Crystal  Symmetry  System  Functional  Remark  Formation enthalpy [eV]
Ru2Ni3CuAl6  P4mm  neutral Cu-on-Ru antisite (site 2 of 2), 48-atom cell, from the pure elements  WC  doubtful: it includes the strain energy of another functional's geometry  0.34